Calculations on Ta4W8PS19Se4 [No. 1] with r2SCAN meta-GGA yield a density of states N(E) averaged over approximately EF ± 0.4 eV of 0.384 states/eV per atom.

With r2SCAN meta-GGA, we obtain for LaScPt2Ge2 [No. 12] a volume per atom of 19.9 A^3/atom.